First-principles data

compound; space group; case; functional; remark; result
SrBi2O6; P-31m; (0001) surface; r2SCAN meta-GGA; perhaps lowered by a distortion; surface energy 1.49 J/m2
Hf2NiP; P21/m; (012) face; RPBE; -; "adsorption energy of N by RPBE -1.67 eV; adsorption energy of O by RPBE -2.08 eV; adsorption energy of N less that of O by RPBE 0.41 eV"
Ba3SrTi4O12; I4mm; -; r²SCAN+rVV10; -; volume 12.6 Å³/atom
Sr4Sn4O11; P1; H_{i} defect; the study of a defect in DD-RSH-CAM (with r²SCAN's lattice and size correction); -; formation energy of interstitial H⁺ at the valence-band top, from H2 gas, by DD-RSH-CAM -0.62 eV
TeSO4; Cc; -; HSE06 hybrid DFT; -; volume 15.6 Å³/atom
Ba2Fe2Ge2N; C2/m; neutral V_{N} defect, at the N-rich extreme; r2SCAN meta-GGA; -; formation energy 2.28 eV
Sc5Ge2; C2/c; (31-1) face; r²SCAN+rVV10; -; surface energy 1.52 J/m2
scheelite-type LaAsO4; -; -; HSE06 hybrid DFT; -; calculated least direct gap 6.30 eV
ordered GeTe0.5Se0.5; Pm; F_{i} defect; the study of a defect (r²SCAN+rVV10, against HSE06's band edges); -; "defect's formation energy in mid-gap, under the growth that favours it 0.83 eV; interstitial's formation energy in mid-gap, from its element -2.48 eV"
ordered Ga0.25Al0.75N; Pm; -; HSE06 with spin-orbit coupling where it matters, over all directions; -; electron effective mass 0.29 m_e
antiperovskite Mn3CuN; Pm-3m; -; r2SCAN meta-GGA; -; "density 6.60 g/cm³; energy above competing phases 25 meV/atom; cohesive energy 3.99 eV/atom; states at Fermi level 0.29 per eV per atom"
LaMg3Rh; P21/m; (001) face; r2SCAN meta-GGA; -; surface energy 0.72 J/m2